formula	symmetry	theory	result
BaMg6Ga4	No. 187	r²SCAN	spectral width of the hyperbolic regime 0.00 eV; average interband dielectric loss factor ε″ over the 800–2500 nm band 47
MgAg4	No. 71	r²SCAN	ΔHf -0.08 eV/atom